formula & space group & system & theory & remark & E(q = -1, R_eq of q = 0) − E(q = -1, R_eq of q = -1) [eV] \\
\hline
4H-SiC & P63mc & Al on Si's site next to interstitial F, on the hexagonal site of Si, net spin 0 μB at charge 0 and 1 μB at charge -1, in a metastable form at charge 0 & HSE06 & one charge is never the lowest (negative U); from an extrapolated curve; such values missed their lab check & 4.09 \\